the gas-phase abstraction WF5 + H → WF4 + HF
functional: ωB97X-D3(BJ)
remark: spin-contaminated
activation entropy at 298 K and 1 bar relative to the separated reactants on the singlet surface: -114.7 J/(mol K)
change in zero-point energy on going from the free reactants to the singlet transition state: 6.8 kJ/mol

polar o-ZrO2 with 6.25% of the cations replaced by La and 1.56% of the O sites left vacant as compensation, fully relaxed, single Zr30La2O63 SQS
functional: r2SCAN+rVV10
effective coordination number of La: 6.6
average bond distance of La to its bonded neighbors: 2.395 angstrom
effective coordination number of Zr: 6.6
average bond distance of Zr to its bonded neighbors: 2.144 angstrom
effective coordination number of O: 3.3
average bond distance of O to its bonded neighbors: 2.149 angstrom